DFT results

Q: What does r2SCAN+rVV10 give for SnTaS3 in P-1?
A: The magnetic moment per atom is 0.00 μ_B/atom.

Q: What does r2SCAN give for PbSiC2 in P-4m2?
A: The magnetic moment per atom is 0.00 μ_B/atom.

Task: estimate the r2SCAN result for InGaTa4Te4 in C2/m.
Answer: magnetic moment per atom 0.00 μ_B/atom

Task: estimate the HSEsol result for β-SrCN2 in R-3m.
Answer: magnetic moment per atom 0.00 μ_B/atom